DFT results

1. amorphous Ga-Zn oxide (Ga:Zn = 1:5), Zn atom (neighbours O at 1.87, 1.91 and 1.97 Å; nearest metal Ga at 2.88 Å; 2.3 Å from the defect) at an O vacancy (charge +2; the missing O was bonded to 1 Ga and 3 Zn; nearest metals Zn at 2.1 Å, Zn at 2.2 Å, Zn at 2.3 Å, Ga at 2.4 Å and Zn at 3.5 Å): HSE06 on r²SCAN geometries (remark: such values missed their lab check; a learned potential made the glass; includes a lasting rearrangement of the glass) ⁶⁷Zn NMR quadrupolar coupling parameter C_Q 51.8 MHz, asymmetry parameter of the nuclear quadrupole interaction 0.28
2. a-InGaZnO₄ at a low density of 5.24 g/cm³, Zn atom (neighbours O at 1.88, 1.92, 2.03 and 2.16 Å; nearest metal In at 3.09 Å; 3.86 Å from the defect) at an O vacancy (charge +2; the missing O was bonded to 3 In and 1 Zn; nearest metals In at 2.4 Å, In at 2.6 Å, Zn at 2.8 Å, In at 3.2 Å and Zn at 3.3 Å): LAK on r²SCAN geometries (remark: such values missed their lab check; a learned potential made the glass; includes a lasting rearrangement of the glass; the sign means little, as η is near 1) ⁶⁷Zn NMR quadrupolar coupling parameter C_Q 30.2 MHz, asymmetry parameter of the nuclear quadrupole interaction 0.98
3. amorphous indium-zinc oxide (1:3 In:Zn), Zn atom (bonded to 4 O; 3.61 Å from the defect) at an O vacancy (charge 0; the missing O was bonded to 1 In and 3 Zn; nearest metals Zn at 1.4 Å, Zn at 1.8 Å, In at 2.0 Å, Zn at 2.5 Å and Zn at 3.1 Å): LAK on r²SCAN geometries (remark: such values missed their lab check; a learned potential made the glass; the structure isn't a minimum in HSE06; the sign means little, as η is near 1) ⁶⁷Zn NMR quadrupolar coupling parameter C_Q 19.6 MHz
4. amorphous In-Ga-Zn oxide (In:Ga:Zn = 1:2:1), Zn atom (with a share of the trapped electrons; neighbours O at 1.97, 2.02 and 2.22 Å; nearest metal Ga at 2.44 Å; 2.02 Å from the defect) at an O vacancy holding one H (charge -1; as H on metal; the missing O was bonded to 3 Ga; nearest metals Ga at 1.4 Å, Zn at 2.0 Å, Ga at 2.3 Å, Zn at 3.0 Å and Ga at 3.2 Å): HSE06 on r²SCAN geometries (remark: such values missed their lab check; a learned potential made the glass; metals trap two of the electrons, and in HSE06 such forms are almost never as stable as charge +1; the sign means little, as η is near 1) ⁶⁷Zn NMR quadrupolar coupling parameter C_Q -29.5 MHz, asymmetry parameter of the nuclear quadrupole interaction 0.88
5. amorphous phase of In-Ga-Zn-O with 3:1:2 cation stoichiometry, Zn atom (bonded to 4 O at 1.91 to 1.98 Å), defect-free, melt-quenched sample 7: LAK on r²SCAN geometries (remark: such values missed their lab check; a learned potential made the glass) ⁶⁷Zn NMR quadrupolar coupling parameter C_Q 14.5 MHz
6. amorphous phase of In-Ga-Zn-O with 1:3:6 cation stoichiometry, Zn atom (bonded to 4 O; 2.79 Å from the defect) at interstitial H (charge -1; as H on metal; nearest metals Zn at 1.6 Å, Ga at 2.4 Å, Zn at 2.8 Å, Zn at 2.9 Å and Zn at 3.0 Å): LAK on r²SCAN geometries (remark: such values missed their lab check; a learned potential made the glass; usually not the lowest form at this charge) ⁶⁷Zn NMR quadrupolar coupling parameter C_Q 27.8 MHz
7. amorphous phase of In-Ga-Zn-O with 1:1:2 cation stoichiometry, Zn atom (bonded to 4 O at 1.93 to 2.06 Å), defect-free, melt-quenched sample 5: r²SCAN with semicore states (remark: such values missed their lab check; a learned potential made the glass) ⁶⁷Zn NMR quadrupolar coupling parameter C_Q 17.0 MHz
8. amorphous phase of In-Ga-Zn-O with 5:1:3 cation stoichiometry, Zn atom (bonded to 4 O; to 5 O without the defect; 2.21 Å from the defect) at an O vacancy holding one H (charge +1; as H on metal; the missing O was bonded to 2 In and 1 Zn; nearest metals In at 2.1 Å, In at 2.1 Å, Zn at 2.2 Å, In at 3.2 Å and Zn at 3.2 Å): r2SCAN meta-GGA (remark: such values missed their lab check; a learned potential made the glass) ⁶⁷Zn NMR quadrupolar coupling parameter C_Q -26.3 MHz, asymmetry parameter of the nuclear quadrupole interaction 0.39
9. amorphous phase of In-Ga-Zn-O with 4:2:3 cation stoichiometry, Zn atom (bonded to 4 O; to 5 O without the defect; 2.67 Å from the defect) at interstitial H (charge +1; as a hydroxyl; nearest metals Zn at 2.3 Å, In at 2.4 Å, Ga at 2.5 Å, Zn at 2.7 Å and In at 3.0 Å): LAK on r²SCAN geometries (remark: such values missed their lab check; a learned potential made the glass; includes a lasting rearrangement of the glass; the sign means little, as η is near 1) ⁶⁷Zn NMR quadrupolar coupling parameter C_Q -9.6 MHz
10. amorphous indium-zinc oxide (1:1 In:Zn), Zn atom (bonded to 4 O; 3.63 Å from the defect) at an O vacancy (charge +2; the missing O was bonded to 2 In and 2 Zn; nearest metals Zn at 2.3 Å, In at 2.5 Å, In at 2.7 Å, Zn at 3.1 Å and Zn at 3.2 Å): LAK on r²SCAN geometries (remark: such values missed their lab check; a learned potential made the glass) ⁶⁷Zn NMR quadrupolar coupling parameter C_Q -21.3 MHz
11. amorphous phase of In-Ga-Zn-O with 5:1:6 cation stoichiometry, Zn atom (bonded to 4 O; 2.29 Å from the defect) at interstitial H (charge -1; as a hydroxyl; nearest metals Zn at 2.3 Å, Zn at 2.4 Å, Zn at 2.8 Å, Zn at 2.8 Å and In at 2.8 Å): r2SCAN meta-GGA (remark: such values missed their lab check; a learned potential made the glass; it may ionize in a larger cell; metals trap two of the electrons, and in HSE06 such forms are almost never as stable as charge +1; includes a lasting rearrangement of the glass) ⁶⁷Zn NMR quadrupolar coupling parameter C_Q 31.1 MHz, asymmetry parameter of the nuclear quadrupole interaction 0.15
12. amorphous phase of In-Ga-Zn-O with 3:2:1 cation stoichiometry, Zn atom (bonded to 4 O and 1 H; to 4 O without the defect; 2.19 Å from the defect) at an O vacancy holding two H (charge +2; as one H on metal and a hydroxyl; the missing O was bonded to 2 In, 1 Ga and 1 Zn; nearest metals Ga at 1.9 Å, Zn at 2.4 Å, In at 2.7 Å, In at 3.0 Å and In at 3.7 Å): LAK on r²SCAN geometries (remark: such values missed their lab check; a learned potential made the glass) ⁶⁷Zn NMR quadrupolar coupling parameter C_Q 32.8 MHz
13. amorphous In-Zn oxide (In:Zn = 5:1), Zn atom (neighbours O at 1.97, 1.97 and 2.03 Å; H at 1.65 Å; nearest metal In at 2.93 Å; 1.65 Å from the defect) at interstitial H (charge -1; as H on metal; nearest metals Zn at 1.6 Å, In at 1.9 Å, In at 2.9 Å, Zn at 3.1 Å and In at 3.5 Å): HSE06 on r²SCAN geometries (remark: such values missed their lab check; a learned potential made the glass; usually not the lowest form at this charge) ⁶⁷Zn NMR quadrupolar coupling parameter C_Q 15.2 MHz, asymmetry parameter of the nuclear quadrupole interaction 0.60
14. amorphous phase of In-Ga-Zn-O with 2:1:1 cation stoichiometry, Zn atom (bonded to 4 O at 1.94 to 2.05 Å), defect-free, melt-quenched sample 6: HSE06 on r²SCAN geometries (remark: such values missed their lab check; a learned potential made the glass; the sign means little, as η is near 1) ⁶⁷Zn NMR quadrupolar coupling parameter C_Q -22.7 MHz
15. amorphous phase of In-Ga-Zn-O with 3:1:1 cation stoichiometry, Zn atom (bonded to 3 O and 1 H; to 4 O without the defect; 1.75 Å from the defect) at interstitial H (charge -1; as H on metal; nearest metals Zn at 1.6 Å, Zn at 1.7 Å, In at 2.6 Å, In at 2.7 Å and In at 3.5 Å): LAK on r²SCAN geometries (remark: such values missed their lab check; a learned potential made the glass; usually not the lowest form at this charge; includes a lasting rearrangement of the glass; the sign means little, as η is near 1) ⁶⁷Zn NMR quadrupolar coupling parameter C_Q 29.5 MHz